DFT results

CsTiS2 in Immm, No. 71, non-spin-polarized
functional: r²SCAN
density: 3.15 g/cm³
cohesive energy: 4.37 eV/atom
states at Fermi level: 0.798 per eV per atom

SnGe3 in P-4m2
functional: r²SCAN
density: 5.42 g/cm³
energy above competing phases: 48 meV/atom
cohesive energy: 3.68 eV/atom
states at Fermi level: 0.02 per eV per atom

HgCdP4 in P21/c, No. 14
functional: r²SCAN+rVV10
density: 5.26 g/cm³
energy above competing phases: 36 meV/atom
cohesive energy: 2.79 eV/atom

BeAl2C2 in P-3m1, No. 164
functional: r²SCAN
density: 2.87 g/cm³
energy above competing phases: 41 meV/atom
cohesive energy: 5.45 eV/atom